Simulation summary

When a C atom (in C2H2; bonded to H and C, and to Si of the surface) of reacted C2H2 (turned into C3H5 (with CH3 from the slab, on Si)) on α-cristobalite SiO2(101) surface with 2.4 OSi(CH3)3 and 2.4 OH groups per nm² (surface concentration Γ = 0.61 nm⁻²) is calculated with r²SCAN ΔSCF on r²SCAN+rVV10 geometries (remark: not checked against measurements; one of several forms of this termination; other products may be lower), the core-level C 1s binding-energy shift (relative to C bonded to H and C in gaseous C2H2) is -3.00 eV, the initial-state part of the C 1s shift (relative to C bonded to H and C in gaseous C2H2) is -1.08 eV and the final-state (screening) part of the C 1s shift (relative to C bonded to H and C in gaseous C2H2) is -1.92 eV.